{"compound": "hydroxylated monoclinic HfO2(-111), with 2.3 terminal OH and 2.3 bridging OH per nm²", "system": "surface Hf atom (bonded to 6 O, and to N of the adsorbate; 1.7 Å below the adsorbate-free surface's top heavy atom; one of 2 alike) beside the adsorbed product of the step O-Hf(NEtMe)3* → O-Hf(NEtMe)(NMeCHMe)* + HNEtMe (earlier: Hf(NEtMe)4 binds at O-H and loses NEtMe as HNEtMe), coverage 0.76 per nm²", "method": "r2SCAN on r2SCAN+rVV10 geometries", "remark": "the product may have lower forms; less sure, as electrons probably drifted into a level that the hole pulls down", "Bader charge of Hf with the core hole (hole charge included) [e]": 2.72}